Calculations on ordered GeTe0.25Se0.75 [P3m1] with r2SCAN with spin-orbit coupling yield a ΔE_valley (VBM, r2SCAN) of 0.000 meV.
With r2SCAN with spin-orbit coupling, we obtain for BiRhZr [F-43m] a ΔE_valley (VBM, r2SCAN) of 0.000 meV.
With r2SCAN with spin-orbit coupling, we obtain for AgPbSF [P4bm] a ΔE_valley (VBM, r2SCAN) of 0.000 meV.